Computed values

Ni2Cu3Al4In in Cm, No. 8 was studied in HSE06 (remark: doubtful: it includes the strain energy of another functional's geometry), where its formation enthalpy equals -0.3 eV atom⁻¹.